Relaxed structures from a DFT study of Cr at the Σ13 (31-40)[0001] symmetric tilt grain boundary in hcp Ru

They can include metastable forms and reference structures, such as a clean host or a free molecule. Learned potentials proposed many of the starting structures, and made any amorphous part.

A slab (CrRu143, net moment 3.2 μB), relaxed in r2SCAN with the first 24 atoms held:
144
Lattice="8.5247 0 0 4.2623 9.7498 0 0 0 35.93" pbc="T T F"
Ru 5.33 7.684 16.009
Ru 9.592 7.684 16.009
Ru 3.198 2.045 16.14
Ru 7.461 2.045 16.14
Ru 1.067 0.569 16.972
Ru 5.33 0.569 16.972
Ru 3.198 4.705 17.089
Ru 7.461 4.705 17.089
Ru 5.33 3.214 17.297
Ru 9.592 3.214 17.297
Ru 3.198 7.139 17.406
Ru 7.461 7.139 17.406
Ru 3.198 2.265 18.526
Ru 7.461 2.265 18.526
Ru 5.33 8.091 18.634
Ru 9.592 8.091 18.634
Ru 7.461 9.581 18.842
Ru 11.723 9.581 18.842
Ru 5.33 5.447 18.957
Ru 9.592 5.447 18.957
Ru 3.198 6.922 19.791
Ru 7.461 6.922 19.791
Ru 5.33 2.812 19.922
Ru 9.592 2.812 19.922
Ru 5.328 7.522 6.499
Ru 9.591 7.522 6.499
Ru 3.197 1.688 6.699
Ru 7.46 1.688 6.699
Ru 1.067 0.05 7.06
Ru 5.329 0.05 7.06
Ru 3.198 4.258 7.247
Ru 7.46 4.258 7.247
Ru 5.329 2.835 7.649
Ru 9.591 2.835 7.649
Ru 3.196 6.953 7.862
Ru 7.459 6.953 7.862
Ru 5.33 5.445 8.272
Ru 9.592 5.445 8.272
Ru 7.46 9.543 8.494
Ru 11.722 9.543 8.494
Ru 5.329 8.072 8.981
Ru 9.591 8.072 8.981
Ru 3.198 2.462 9.141
Ru 7.46 2.462 9.141
Ru 1.067 0.969 9.569
Ru 5.329 0.969 9.569
Ru 3.198 5.079 9.763
Ru 7.461 5.079 9.763
Ru 5.329 3.585 10.224
Ru 9.591 3.585 10.224
Ru 7.46 7.689 10.482
Ru 11.723 7.689 10.482
Ru 5.329 6.186 10.864
Ru 9.592 6.186 10.864
Ru 3.198 0.563 11.078
Ru 7.46 0.563 11.078
Ru 5.329 8.827 11.577
Ru 9.591 8.827 11.577
Ru 3.198 3.193 11.771
Ru 7.46 3.193 11.771
Ru 1.067 1.683 12.152
Ru 5.329 1.683 12.152
Ru 3.198 5.81 12.367
Ru 7.46 5.81 12.367
Ru 5.329 4.322 12.872
Ru 9.591 4.322 12.872
Ru 7.46 8.441 13.09
Ru 11.722 8.441 13.09
Ru 5.329 6.936 13.441
Ru 9.592 6.936 13.441
Ru 3.198 1.294 13.648
Ru 7.46 1.294 13.648
Ru 5.329 9.572 14.221
Ru 9.592 9.572 14.221
Ru 3.198 3.932 14.377
Ru 7.46 3.932 14.377
Ru 1.067 2.425 14.729
Ru 5.33 2.425 14.73
Ru 3.198 6.528 14.93
Ru 7.46 6.528 14.93
Ru 5.329 5.077 15.479
Ru 9.592 5.077 15.479
Ru 7.46 9.199 15.753
Ru 11.723 9.199 15.753
Ru 3.198 4.327 20.179
Ru 7.46 4.326 20.177
Ru 1.067 0.203 20.453
Ru 5.33 0.203 20.453
Ru 3.198 1.655 21.001
Ru 7.46 1.655 21.001
Ru 5.33 7.302 21.202
Ru 9.592 7.302 21.203
Ru 7.46 8.808 21.554
Ru 11.722 8.807 21.558
Ru 5.329 4.7 21.709
Ru 9.592 4.7 21.709
Ru 3.198 6.171 22.283
Ru 7.46 6.172 22.283
Ru 1.066 2.066 22.491
Ru 5.33 2.066 22.49
Ru 3.198 3.568 22.839
Ru 7.46 3.57 22.84
Ru 5.328 9.201 23.058
Ru 9.591 9.201 23.058
Ru 3.198 0.941 23.564
Ru 7.46 0.936 23.561
Ru 5.329 6.56 23.781
Ru 9.592 6.561 23.781
Ru 7.46 8.071 24.16
Ru 11.722 8.072 24.166
Ru 5.327 3.955 24.352
Ru 9.592 3.954 24.352
Ru 3.198 5.441 24.863
Ru 7.46 5.44 24.852
Ru 1.066 1.312 25.064
Ru 5.331 1.312 25.064
Ru 7.46 2.817 25.443
Ru 3.198 2.816 25.451
Ru 5.327 8.462 25.712
Ru 9.592 8.462 25.712
Ru 3.198 0.203 26.168
Ru 7.46 0.207 26.178
Ru 5.328 5.849 26.37
Ru 9.592 5.849 26.37
Ru 7.46 7.345 26.79
Ru 11.722 7.329 26.778
Ru 5.324 3.198 26.948
Ru 9.596 3.198 26.947
Ru 3.197 4.672 27.434
Ru 7.459 4.672 27.417
Ru 1.072 0.578 27.657
Ru 5.324 0.578 27.657
Ru 3.197 2.08 28.074
Ru 7.459 2.083 28.067
Ru 5.324 7.706 28.282
Ru 9.596 7.706 28.282
Ru 7.46 9.149 28.686
Ru 11.722 9.177 28.68
Ru 5.379 4.924 28.868
Ru 9.54 4.924 28.868
Ru 7.459 6.568 29.228
Cr 3.198 6.532 29.266
Ru 5.326 2.641 29.43
Ru 9.594 2.64 29.43

A slab (CrRu143, net moment 2.9 μB), relaxed in r2SCAN with the first 24 atoms held:
144
Lattice="8.5247 0 0 4.2623 9.7498 0 0 0 35.93" pbc="T T F"
Ru 5.33 7.684 16.009
Ru 9.592 7.684 16.009
Ru 3.198 2.045 16.14
Ru 7.461 2.045 16.14
Ru 1.067 0.569 16.972
Ru 5.33 0.569 16.972
Ru 3.198 4.705 17.089
Ru 7.461 4.705 17.089
Ru 5.33 3.214 17.297
Ru 9.592 3.214 17.297
Ru 3.198 7.139 17.406
Ru 7.461 7.139 17.406
Ru 3.198 2.265 18.526
Ru 7.461 2.265 18.526
Ru 5.33 8.091 18.634
Ru 9.592 8.091 18.634
Ru 7.461 9.581 18.842
Ru 11.723 9.581 18.842
Ru 5.33 5.447 18.957
Ru 9.592 5.447 18.957
Ru 3.198 6.922 19.791
Ru 7.461 6.922 19.791
Ru 5.33 2.812 19.922
Ru 9.592 2.812 19.922
Ru 5.328 7.522 6.499
Ru 9.591 7.522 6.499
Ru 3.197 1.688 6.7
Ru 7.46 1.688 6.7
Ru 1.067 0.05 7.06
Ru 5.329 0.05 7.06
Ru 3.198 4.258 7.247
Ru 7.46 4.258 7.247
Ru 5.329 2.834 7.649
Ru 9.591 2.834 7.649
Ru 3.196 6.953 7.862
Ru 7.459 6.953 7.862
Ru 5.329 5.445 8.272
Ru 9.592 5.445 8.272
Ru 7.46 9.543 8.494
Ru 11.722 9.543 8.494
Ru 5.328 8.072 8.981
Ru 9.591 8.072 8.981
Ru 3.198 2.462 9.141
Ru 7.46 2.462 9.141
Ru 1.067 0.969 9.569
Ru 5.329 0.969 9.569
Ru 3.198 5.079 9.763
Ru 7.461 5.079 9.763
Ru 5.329 3.585 10.224
Ru 9.591 3.585 10.224
Ru 7.46 7.689 10.482
Ru 11.723 7.689 10.482
Ru 5.33 6.185 10.864
Ru 9.592 6.185 10.864
Ru 3.198 0.563 11.078
Ru 7.46 0.563 11.078
Ru 5.329 8.827 11.577
Ru 9.591 8.827 11.577
Ru 3.198 3.193 11.772
Ru 7.46 3.193 11.772
Ru 1.067 1.683 12.152
Ru 5.329 1.683 12.152
Ru 3.198 5.81 12.367
Ru 7.46 5.81 12.367
Ru 5.329 4.322 12.872
Ru 9.591 4.322 12.872
Ru 7.46 8.441 13.09
Ru 11.722 8.441 13.09
Ru 5.329 6.936 13.44
Ru 9.592 6.936 13.441
Ru 3.198 1.294 13.648
Ru 7.46 1.294 13.648
Ru 5.329 9.572 14.221
Ru 9.591 9.572 14.222
Ru 3.198 3.932 14.377
Ru 7.46 3.932 14.377
Ru 1.067 2.425 14.729
Ru 5.33 2.425 14.73
Ru 3.198 6.528 14.931
Ru 7.46 6.528 14.93
Ru 5.329 5.077 15.479
Ru 9.592 5.077 15.479
Ru 7.46 9.199 15.753
Ru 11.723 9.199 15.752
Ru 3.199 4.327 20.178
Ru 7.46 4.327 20.178
Ru 1.067 0.205 20.452
Ru 5.329 0.204 20.454
Ru 3.199 1.656 21
Ru 7.46 1.655 21
Ru 5.33 7.3 21.2
Ru 9.592 7.301 21.204
Ru 7.46 8.809 21.556
Ru 11.722 8.809 21.556
Ru 5.329 4.697 21.712
Ru 9.591 4.699 21.707
Ru 3.198 6.169 22.283
Ru 7.46 6.169 22.283
Ru 1.067 2.063 22.488
Ru 5.329 2.064 22.491
Ru 3.196 3.568 22.841
Ru 7.462 3.568 22.841
Ru 5.329 9.201 23.057
Ru 9.591 9.2 23.059
Ru 3.196 0.938 23.563
Ru 7.462 0.938 23.563
Ru 5.329 6.562 23.778
Ru 9.592 6.559 23.781
Ru 7.46 8.069 24.157
Ru 11.723 8.069 24.157
Ru 5.329 3.955 24.357
Ru 9.591 3.956 24.36
Ru 3.198 5.439 24.854
Ru 7.46 5.439 24.854
Ru 1.067 1.319 25.07
Ru 5.329 1.314 25.065
Ru 3.197 2.819 25.454
Ru 7.462 2.819 25.454
Ru 5.328 8.466 25.696
Ru 9.591 8.461 25.707
Ru 3.2 0.205 26.162
Ru 7.459 0.205 26.162
Ru 5.329 5.845 26.362
Ru 9.591 5.842 26.355
Ru 7.457 7.334 26.789
Ru 11.726 7.334 26.79
Ru 5.328 3.194 26.956
Ru 9.591 3.199 26.952
Ru 3.205 4.681 27.448
Ru 7.451 4.682 27.448
Ru 1.067 0.573 27.663
Ru 5.329 0.565 27.658
Ru 3.202 2.075 28.057
Ru 7.453 2.075 28.057
Ru 5.329 7.734 28.267
Ru 9.591 7.666 28.293
Ru 7.476 9.143 28.675
Ru 11.706 9.143 28.675
Ru 5.329 4.926 28.88
Cr 9.589 4.968 28.905
Ru 3.268 6.596 29.238
Ru 7.391 6.596 29.238
Ru 5.328 2.633 29.443
Ru 9.59 2.632 29.431

A slab (CrRu143, net moment 0.6 μB), relaxed in r2SCAN with the first 24 atoms held:
144
Lattice="8.5247 0 0 4.2623 9.7498 0 0 0 35.93" pbc="T T F"
Ru 5.33 7.684 16.009
Ru 9.592 7.684 16.009
Ru 3.198 2.045 16.14
Ru 7.461 2.045 16.14
Ru 1.067 0.569 16.972
Ru 5.33 0.569 16.972
Ru 3.198 4.705 17.089
Ru 7.461 4.705 17.089
Ru 5.33 3.214 17.297
Ru 9.592 3.214 17.297
Ru 3.198 7.139 17.406
Ru 7.461 7.139 17.406
Ru 3.198 2.265 18.526
Ru 7.461 2.265 18.526
Ru 5.33 8.091 18.634
Ru 9.592 8.091 18.634
Ru 7.461 9.581 18.842
Ru 11.723 9.581 18.842
Ru 5.33 5.447 18.957
Ru 9.592 5.447 18.957
Ru 3.198 6.922 19.791
Ru 7.461 6.922 19.791
Ru 5.33 2.812 19.922
Ru 9.592 2.812 19.922
Ru 5.328 7.522 6.499
Ru 9.591 7.522 6.499
Ru 3.197 1.688 6.699
Ru 7.46 1.688 6.699
Ru 1.067 0.05 7.06
Ru 5.329 0.05 7.06
Ru 3.198 4.258 7.247
Ru 7.46 4.258 7.247
Ru 5.329 2.835 7.649
Ru 9.591 2.835 7.649
Ru 3.196 6.953 7.862
Ru 7.459 6.953 7.862
Ru 5.33 5.445 8.272
Ru 9.592 5.445 8.272
Ru 7.46 9.543 8.494
Ru 11.722 9.543 8.494
Ru 5.329 8.072 8.981
Ru 9.591 8.072 8.981
Ru 3.198 2.462 9.141
Ru 7.46 2.462 9.141
Ru 1.067 0.969 9.569
Ru 5.329 0.969 9.569
Ru 3.198 5.079 9.763
Ru 7.461 5.079 9.763
Ru 5.329 3.585 10.224
Ru 9.591 3.585 10.224
Ru 7.46 7.689 10.482
Ru 11.723 7.689 10.482
Ru 5.329 6.186 10.864
Ru 9.592 6.186 10.864
Ru 3.198 0.563 11.078
Ru 7.46 0.563 11.078
Ru 5.329 8.827 11.577
Ru 9.591 8.827 11.577
Ru 3.198 3.193 11.771
Ru 7.46 3.193 11.771
Ru 1.067 1.683 12.152
Ru 5.329 1.683 12.152
Ru 3.198 5.81 12.367
Ru 7.46 5.81 12.367
Ru 5.329 4.322 12.872
Ru 9.591 4.322 12.872
Ru 7.46 8.441 13.09
Ru 11.722 8.441 13.09
Ru 5.329 6.936 13.441
Ru 9.592 6.936 13.441
Ru 3.198 1.294 13.648
Ru 7.46 1.294 13.648
Ru 5.329 9.572 14.221
Ru 9.592 9.572 14.221
Ru 3.198 3.932 14.377
Ru 7.46 3.932 14.377
Ru 1.067 2.425 14.729
Ru 5.33 2.425 14.73
Ru 3.198 6.528 14.93
Ru 7.46 6.528 14.93
Ru 5.329 5.077 15.479
Ru 9.592 5.077 15.479
Ru 7.46 9.199 15.753
Ru 11.723 9.199 15.753
Ru 3.198 4.327 20.179
Ru 7.46 4.326 20.177
Ru 1.067 0.203 20.453
Ru 5.33 0.203 20.453
Ru 3.198 1.655 21.001
Ru 7.46 1.655 21.001
Ru 5.33 7.302 21.202
Ru 9.592 7.302 21.203
Ru 7.46 8.808 21.554
Ru 11.722 8.807 21.558
Ru 5.329 4.7 21.709
Ru 9.592 4.7 21.709
Ru 3.198 6.171 22.283
Ru 7.46 6.172 22.283
Ru 1.066 2.066 22.491
Ru 5.33 2.066 22.49
Ru 3.198 3.568 22.839
Ru 7.46 3.57 22.84
Ru 5.328 9.201 23.058
Ru 9.591 9.201 23.058
Ru 3.198 0.941 23.564
Ru 7.46 0.936 23.561
Ru 5.329 6.56 23.781
Ru 9.592 6.561 23.781
Ru 7.46 8.071 24.16
Ru 11.722 8.072 24.166
Ru 5.327 3.955 24.352
Ru 9.592 3.954 24.352
Ru 3.198 5.441 24.863
Ru 7.46 5.44 24.852
Ru 1.066 1.312 25.064
Ru 5.331 1.312 25.064
Ru 7.46 2.817 25.443
Ru 3.198 2.816 25.451
Ru 5.327 8.462 25.712
Ru 9.592 8.462 25.712
Ru 3.198 0.203 26.168
Ru 7.46 0.207 26.178
Ru 5.328 5.849 26.37
Ru 9.592 5.849 26.37
Ru 7.46 7.345 26.79
Ru 11.722 7.329 26.778
Ru 5.324 3.198 26.948
Ru 9.596 3.198 26.947
Ru 3.197 4.672 27.434
Ru 7.459 4.672 27.417
Ru 1.072 0.578 27.657
Ru 5.324 0.578 27.657
Ru 3.197 2.08 28.074
Ru 7.459 2.083 28.067
Ru 5.324 7.706 28.282
Ru 9.596 7.706 28.282
Ru 7.46 9.149 28.686
Ru 11.722 9.177 28.68
Ru 5.379 4.924 28.868
Ru 9.54 4.924 28.868
Ru 7.459 6.568 29.228
Cr 3.198 6.532 29.266
Ru 5.326 2.641 29.43
Ru 9.594 2.64 29.43

A slab (CrRu143, net moment 2.8 μB), relaxed in r2SCAN with the first 24 atoms held:
144
Lattice="8.5247 0 0 4.2623 9.7498 0 0 0 35.93" pbc="T T F"
Ru 5.33 7.684 16.009
Ru 9.592 7.684 16.009
Ru 3.198 2.045 16.14
Ru 7.461 2.045 16.14
Ru 1.067 0.569 16.972
Ru 5.33 0.569 16.972
Ru 3.198 4.705 17.089
Ru 7.461 4.705 17.089
Ru 5.33 3.214 17.297
Ru 9.592 3.214 17.297
Ru 3.198 7.139 17.406
Ru 7.461 7.139 17.406
Ru 3.198 2.265 18.526
Ru 7.461 2.265 18.526
Ru 5.33 8.091 18.634
Ru 9.592 8.091 18.634
Ru 7.461 9.581 18.842
Ru 11.723 9.581 18.842
Ru 5.33 5.447 18.957
Ru 9.592 5.447 18.957
Ru 3.198 6.922 19.791
Ru 7.461 6.922 19.791
Ru 5.33 2.812 19.922
Ru 9.592 2.812 19.922
Ru 5.328 7.522 6.499
Ru 9.591 7.522 6.499
Ru 3.197 1.688 6.699
Ru 7.46 1.688 6.699
Ru 1.067 0.05 7.06
Ru 5.329 0.05 7.06
Ru 3.198 4.258 7.247
Ru 7.46 4.258 7.247
Ru 5.329 2.834 7.649
Ru 9.591 2.834 7.649
Ru 3.196 6.953 7.862
Ru 7.459 6.953 7.861
Ru 5.33 5.445 8.272
Ru 9.592 5.445 8.272
Ru 7.46 9.542 8.494
Ru 11.722 9.542 8.494
Ru 5.329 8.072 8.981
Ru 9.591 8.072 8.981
Ru 3.198 2.462 9.141
Ru 7.46 2.462 9.141
Ru 1.067 0.969 9.569
Ru 5.329 0.969 9.569
Ru 3.198 5.079 9.763
Ru 7.461 5.079 9.763
Ru 5.329 3.585 10.224
Ru 9.591 3.585 10.224
Ru 7.46 7.688 10.482
Ru 11.723 7.689 10.482
Ru 5.329 6.185 10.864
Ru 9.592 6.186 10.864
Ru 3.198 0.563 11.078
Ru 7.46 0.563 11.078
Ru 5.329 8.827 11.577
Ru 9.591 8.827 11.577
Ru 3.198 3.193 11.772
Ru 7.46 3.193 11.772
Ru 1.067 1.683 12.152
Ru 5.329 1.683 12.152
Ru 3.198 5.81 12.367
Ru 7.46 5.81 12.367
Ru 5.329 4.322 12.872
Ru 9.591 4.322 12.872
Ru 7.46 8.441 13.09
Ru 11.722 8.441 13.09
Ru 5.329 6.936 13.441
Ru 9.592 6.936 13.441
Ru 3.198 1.294 13.648
Ru 7.46 1.294 13.648
Ru 5.329 9.572 14.221
Ru 9.592 9.572 14.221
Ru 3.198 3.932 14.377
Ru 7.46 3.932 14.377
Ru 1.067 2.425 14.729
Ru 5.33 2.425 14.73
Ru 3.198 6.528 14.931
Ru 7.46 6.528 14.931
Ru 5.329 5.077 15.479
Ru 9.592 5.077 15.479
Ru 7.461 9.199 15.752
Ru 11.723 9.199 15.752
Ru 3.197 4.326 20.181
Ru 7.461 4.327 20.181
Ru 1.067 0.205 20.451
Ru 5.329 0.205 20.452
Ru 3.198 1.655 21
Ru 7.46 1.655 21
Ru 5.33 7.302 21.202
Ru 9.592 7.3 21.201
Ru 7.461 8.809 21.553
Ru 11.722 8.809 21.553
Ru 5.329 4.698 21.709
Ru 9.592 4.697 21.715
Ru 3.198 6.17 22.283
Ru 7.46 6.17 22.283
Ru 1.067 2.064 22.49
Ru 5.329 2.064 22.491
Ru 3.197 3.568 22.841
Ru 7.461 3.568 22.841
Ru 5.329 9.2 23.055
Ru 9.591 9.198 23.059
Ru 3.196 0.938 23.561
Ru 7.462 0.938 23.562
Ru 5.329 6.564 23.78
Ru 9.592 6.56 23.778
Ru 7.459 8.07 24.157
Ru 11.724 8.07 24.157
Ru 9.591 3.946 24.368
Ru 5.329 3.953 24.356
Ru 3.197 5.438 24.855
Ru 7.46 5.438 24.854
Ru 1.067 1.316 25.076
Ru 5.329 1.315 25.064
Ru 3.197 2.819 25.458
Ru 7.461 2.819 25.457
Ru 5.329 8.466 25.704
Ru 9.591 8.46 25.696
Ru 3.202 0.203 26.154
Ru 7.457 0.203 26.154
Ru 5.329 5.842 26.363
Ru 9.591 5.838 26.375
Ru 7.459 7.332 26.788
Ru 11.723 7.332 26.788
Ru 5.329 3.216 26.948
Ru 9.591 3.216 26.965
Ru 3.2 4.673 27.435
Ru 7.457 4.673 27.436
Ru 1.067 0.564 27.659
Ru 5.329 0.55 27.665
Ru 3.233 2.06 28.046
Ru 7.422 2.06 28.047
Ru 5.329 7.714 28.274
Ru 9.591 7.713 28.284
Ru 7.457 9.153 28.666
Ru 11.725 9.153 28.667
Ru 5.329 4.933 28.886
Ru 9.591 5.041 28.879
Ru 3.222 6.579 29.243
Ru 7.435 6.579 29.243
Ru 5.328 2.626 29.431
Cr 9.59 2.607 29.512
